We ran r²SCAN ΔSCF on HSE06 geometries on a Zr atom (bonded to 7 O at 1.99 to 2.70 Å; 6.2 Å from the defect's centre; 1.3 Å into the orthorhombic Hf0.5Zr0.5O2 from the interface) at interstitial H (charge +1; 2.1 Å into the amorphous SiO2 from the interface) in a stack of o-phase Hf0.5Zr0.5O2(100) on an amorphous SiO2 layer (remark: atoms' shifts narrowly missed their lab check; one small model of the interface; the alloy is an ordered stand-in) and found that its ΔBE Zr 3d vs. the mean reference line in pristine orthorhombic Hf0.5Zr0.5O2 is 0.42 eV.

We ran PBEsol ΔSCF on HSE06 geometries on a Zr atom (bonded to 6 O at 1.94 to 2.55 Å; 2.8 Å from the defect's centre; 1.8 Å into the amorphous ZrO2 from the interface) at interstitial H (charge +1; 0.9 Å into the amorphous ZrO2 from the interface) in a stack of amorphous SiO2 capped with amorphous ZrO2 (remark: atoms' shifts narrowly missed their lab check; one small model of the interface; includes a wider rearrangement of the stack) and found that its Zr 3d core-level shift (CLS) referenced to the same atom in the defect-free cell is 0.10 eV, its initial-state contribution to the Zr 3d core-level shift relative to the same atom without the defect is 0.10 eV and its final-state relaxation contribution to the Zr 3d BE shift vs. the same atom with no defect is 0.00 eV.

We ran PBEsol ΔSCF on HSE06 geometries on a Zr atom (bonded to 4 O at 1.94 to 2.01 Å; 2.4 Å from the defect's centre; 1.1 Å into the amorphous ZrO2 from the interface) at an O vacancy (charge +2; 1.1 Å into the amorphous Al2O3 from the interface) in a stack of amorphous Al2O3 capped with amorphous ZrO2 (remark: atoms' shifts narrowly missed their lab check; one small model of the interface) and found that its ΔBE(Zr 3d) vs. the interior mean of defect-free amorphous ZrO2 is 0.43 eV, its Zr 3d ΔBE (initial-state part, ref. mean BE inside a-ZrO2 without the defect) is 0.20 eV and its final-state contribution to the Zr 3d core-level shift relative to the mean line inside defect-free amorphous ZrO2 is 0.23 eV.

When a Zr atom (bonded to 6 O at 1.94 to 2.64 Å; 4.2 Å from the defect's centre; 4.7 Å into the amorphous Hf0.5Zr0.5O2 from the SiO2/Hf0.5Zr0.5O2 interface nearest the channel's upper face) at interstitial H (charge +1; 1.4 Å into the amorphous Hf0.5Zr0.5O2 from the SiO2/Hf0.5Zr0.5O2 interface nearest the channel's lower face) in a stack of Hf0.5Zr0.5O2/SiO2 on Si(001) is calculated with HSE06 ΔSCF (remark: atoms' shifts narrowly missed their lab check; one small model of the interface; without the defect, a final state kept from drawing electrons into an empty level; a final state kept from drawing electrons into an empty level), the Zr 3d core-level shift (CLS) referenced to the same atom in the defect-free cell is -0.22 eV.